Calculated properties

Task: estimate the r2SCAN+rVV10 result for monoclinic C8H8FNO (Cc).
Answer: energy above hull 216 meV/atom, cohesive energy 4.97 eV/atom and density 1.42 g/cm³

Q: What does r2SCAN+rVV10 give for monoclinic Sr4ZnN (C2/m)?
A: The electrons per atom (filled shells, Zn 3d) is 10, the band centre from the Fermi level (filled shells, Zn 3d) is -7.27 eV, the electrons per atom (filled shells, N 2p) is 4.9 and the band centre from the Fermi level (filled shells, N 2p) is -2.04 eV.

Task: estimate the r2SCAN+rVV10 result for orthorhombic Ga3Te3I (Pnma).
Answer: elastic constant (C44) 10.6 GPa, elastic constant (C55) 11.1 GPa and elastic constant (C66) 10.7 GPa

Task: estimate the r²SCAN result for cubic La6Mg23S (Fm-3m).
Answer: nearest neighbours (La–S) 2.94 Å and nearest neighbours (Mg–Mg) 2.98 Å

Q: What does r²SCAN give for BeGeN2 (I-42d)?
A: The bulk modulus is 209 GPa.

Q: What does r²SCAN give for YMg2Au4Sn (R-3m)?
A: The field gradient Vzz (Y) is -1.97 ×10²¹ V/m², the field gradient's asymmetry (Y) is 0.00, the field gradient Vzz (Mg) is 1.96 ×10²¹ V/m², the field gradient's asymmetry (Mg) is 0.00, the quadrupole coupling size (Mg) is 9.45 MHz and the highest NQR line (Mg) is 2.84 MHz.

Task: estimate the r2SCAN+U result for trigonal Mn3Nb6O11 (P-3m1).
Answer: field gradient Vzz (Nb) -12.5 ×10²¹ V/m², field gradient's asymmetry (Nb) 0.14, quadrupole coupling size (Nb) 96.9 MHz and highest NQR line (Nb) 16.1 MHz

Q: What does r²SCAN give for orthorhombic TaNi2P (Pnma)?
A: The interband ε2 (3 eV) is 17 and the interband ε2 (5 eV) is 10.

Task: estimate the r²SCAN result for tetragonal ordered CaSe0.5S0.5 (P4/nmm).
Answer: hole mass (in the ab plane) 0.61 m_e and hole mass (along c) 1.6 m_e

Task: estimate the r²SCAN result for orthorhombic PdPt3 (Cmmm).
Answer: states at the Fermi level 1.71 per eV per atom

Q: What does r²SCAN give for Na3BiCd2O6 (C2/m)?
A: The mean Bader charge (Na) is 0.87 e, the mean Bader charge (Bi) is 2.49 e, the mean Bader charge (Cd) is 1.24 e and the mean Bader charge (O) is -1.26 e.

Q: What does r²SCAN give for orthorhombic YGe (Pnma)?
A: The mean interband ε2 from 800 to 2500 nm is 18.

Q: What does r2SCAN+rVV10 give for monoclinic LaH2I3 (C2/m)?
A: The electrons per atom (filled shells, La 5d) is 1.7, the electrons per atom (filled shells, La 4f) is 0.2, the band centre from the valence band top (filled shells, La 4f) is -0.79 eV, the electrons per atom (filled shells, H 1s) is 1.0, the band centre from the valence band top (filled shells, H 1s) is -4.36 eV and the electrons per atom (filled shells, I 5p) is 5.3.

Q: What does r²SCAN give for La3NiGa3Ge2 (P-62m)?
A: The quadrupole coupling size (Ni) is 6.19 MHz, the highest NQR line (Ni) is 3.09 MHz, the field gradient Vzz (Ga) is -6.46 ×10²¹ V/m², the field gradient's asymmetry (Ga) is 0.37, the quadrupole coupling size (Ga) is 26.7 MHz and the highest NQR line (Ga) is 13.7 MHz.

Task: estimate the r²SCAN result for cubic Sr2ZrRuO6 (Fm-3m).
Answer: magnetisation 0.18 T and spin polarisation at Fermi level -100 %

Task: estimate the r2SCAN+rVV10 result for monoclinic TbErNCl3 (C2/m).
Answer: nearest neighbours (Er–N) 2.20 Å, nearest neighbours (Tb–N) 2.29 Å, nearest neighbours (Er–Cl) 2.71 Å and nearest neighbours (Tb–Cl) 2.77 Å